Calculated properties

Compound  Space group  Functional  Remark  net magnetization [μ_B/atom]
Mg2IrCu  Fm-3m  DFT (r2SCAN)  -  0.00
delafossite AlCuO2  No. 166  hybrid DFT (HSE06)  -  0.00
GaMoB  No. 51  DFT (r2SCAN)  -  0.00
BaMnTe2O6  No. 148  r2SCAN+U  -  0.00
Be4TeSe3  No. 31  HSEsol  -  0.00
MgRbAs  No. 194  r2SCAN+rVV10  -  0.00
Ga2Be12Co3Nb2  No. 166  DFT (r2SCAN)  -  0.00
U2RbSe6  No. 71  DFT (r2SCAN)  -  0.46
brucite MgO2H2  -  DFT (r2SCAN)  -  0.00
La2LiAsO6  No. 148  DFT (r2SCAN)  -  0.00
TiBaSe3  No. 20  DFT (r2SCAN)  -  0.00
HgPt2Sm2  No. 127  DFT (r2SCAN)  4f moments left out  0.00
LiTcN2  P63/mmc  DFT (r2SCAN)  -  0.00
U2ReOs2  Cmcm  DFT (r2SCAN)  -  0.00
TiCu2Cs2Se4  No. 132  DFT (r2SCAN)  -  0.00
BaCuH3  P63mc  DFT (r2SCAN)  -  0.00